[HSE06] NaMn2Cr3S8 (space group R3m): theoretical band gap = 0.47 eV
[r2SCAN] BeP2 (space group C2/c, no. 15): bulk modulus = 95 GPa
[r2SCAN] CaPtZn2Ge (space group Imm2): colour CIELAB (L*) = 80, colour CIELAB (a*) = 2, colour CIELAB (b*) = 14, colour CIELAB (C*) = 14
[r2SCAN+U+rVV10] Tutton salt Tl2Mn(SO4)2·6H2O: formation energy = -1.32 eV per atom
[r2SCAN] AgKRb2F6 (space group I4/m, no. 87): electrons per atom (filled shells, Rb 4p) = 6.0, band centre from the valence band top (filled shells, Rb 4p) = -8.16 eV, electrons per atom (filled shells, K 3p) = 6.0, band centre from the valence band top (filled shells, K 3p) = -10.39 eV, electrons per atom (filled shells, Ag 4d) = 8.9, band centre from the valence band top (filled shells, Ag 4d) = -3.49 eV
[r2SCAN] IrZnIn4 (space group I4/mcm): interband ε2 (0.5 eV) = 83, interband ε2 (0.75 eV) = 57, interband ε2 (1 eV) = 36, interband ε2 (1.25 eV) = 26, interband ε2 (1.5 eV) = 18, interband ε2 (2 eV) = 17
[r2SCAN] LaCoZn2 (space group Cmcm): mean Bader charge (La) = 1.27 e, mean Bader charge (Co) = -0.57 e, mean Bader charge (Zn) = -0.35 e
[r2SCAN] Ba2CO3F2 (space group Pbcn, no. 60): electrons per atom (filled shells, Ba 5p) = 5.9, band centre from the valence band top (filled shells, Ba 5p) = -10.38 eV, electrons per atom (filled shells, C 2p) = 1.4, band centre from the valence band top (filled shells, C 2p) = -5.60 eV, electrons per atom (filled shells, O 2p) = 4.9, band centre from the valence band top (filled shells, O 2p) = -2.79 eV
[r2SCAN] YScAgZn (space group F-43m): unscreened plasma energy of free electrons = 4.59 eV, lowest plasmon = 12.12 eV, plasmonic quality −ε1/ε2 at 633 nm = 0.35, sunlight absorbed by an opaque piece = 46 %, daylight through a 10 nm film = 47 %, mean interband ε2 from 800 to 2500 nm = 18
[r2SCAN+rVV10] C13H10N2O (space group P21): nearest neighbours (H–N) = 1.02 Å, nearest neighbours (H–O) = 1.02 Å, nearest neighbours (C–H) = 1.08 Å, nearest neighbours (C–N) = 1.33 Å, nearest neighbours (C–O) = 1.35 Å, nearest neighbours (C–C) = 1.38 Å
[r2SCAN+rVV10] Au2AgRbS2 (space group C2/m, no. 12): electron density of states mass = 0.51 m_e, effective density of conduction states at 300 K = 9.2e+18 per cm³, distance to the next conduction band = 0.42 eV, hole mass = 0.49 m_e, hole density of states mass = 0.49 m_e, effective density of valence states at 300 K = 8.7e+18 per cm³
[r2SCAN] Ni2MgNd2 (space group P4/mbm, no. 127): states at the Fermi level per eV per atom of its element (Nd 5d) = 0.93, states at the Fermi level per eV per atom of its element (Ni 3d) = 0.40